Computed values

formula	symmetry	system	theory	result	measured
HfZrSi2	Pmc2_1	(010) face, 10.5 Å thick	DFT (r2SCAN)	mean density of states in a window of roughly ±0.2 eV centred on E_F 0.585 states/eV per atom	-
h-magnesia	-	(10-10) face, 15.1 Å thick	HSE06@PBE	CBM depth below vacuum 1.85 eV	MgO (Fm-3m): electron affinity = 1 eV
Hf4Ni4Si3Ge	P-43m	-	MACE-MPA-0 (machine-learned potential)	bulk modulus 159 GPa	-
SnSi3	R3m	substitutional P impurity at the Si site (PSi) (next to 4 Si), site fraction 1/21	PET-OMat-S (machine-learned potential)	energy of substitution 0.39 eV	-